Computed values

harmonic transition-state theory on rev-vdW-DF2 run on the reaction CH2CHCHCHCHCH* → CH2CHCHCCHCH* + H* on Cu(111) (remark: this method missed its lab check on barriers) finished: log10 of the forward rate constant in s⁻¹ (200 °C) = 2.0, log10 of the forward rate constant in s⁻¹ (300 °C) = 4.0, log10 of the forward rate constant in s⁻¹ (400 °C) = 5.3, log10 of the backward rate constant in s⁻¹ (300 °C, per site at unit coverages) = 7.4
HSE06 run on interstitial oxygen in amorphous indium gallium oxide (In:Ga = 1:1), at a site where it rests at charge 0 as a peroxide ion, with O bonded to Ga at 1.97 Å, In at 2.23 Å, In at 2.53 Å, and O bonded to Ga at 1.85 Å, In at 2.34 Å (remark: a learned potential made the glass; not checked against measurements, and a related check on crystals missed; the RPA puts such levels lower in energy; one site in one model) finished: transition level below conduction band (0/-2) = 1.10 eV
DD-r2SCAN run on β-Si3N4, Mg(Si), net spin 1 μB at charge -1 and 0 μB at charge -2 (remark: such values missed their lab check) finished: relaxation energy (charge -1, from the geometry of charge -2) = 0.89 eV, Huang Rhys factor (charge -1, from the geometry of charge -2) = 11, effective phonon energy (charge -1, along the -1/-2 configuration coordinate) = 69 meV, relaxation energy (charge -2, from the geometry of charge -1) = 1.01 eV, Huang Rhys factor (charge -2, from the geometry of charge -1) = 12, effective phonon energy (charge -2, along the -1/-2 configuration coordinate) = 79 meV
r²SCAN run on hydrogen-occupied oxygen vacancy (one H) in a-In-Ga-Zn-O, metal atomic ratio In:Ga:Zn = 1:4:1, charge +1, with H bonded to Ga at 1.70 Å, Zn at 1.84 Å, and 2.56 Å from the nearest O (remark: a learned potential made the glass; this method's wavenumbers just missed their lab check) finished: highest harmonic wavenumber of H = 1473 cm-1, Bader charge of H = -0.46 e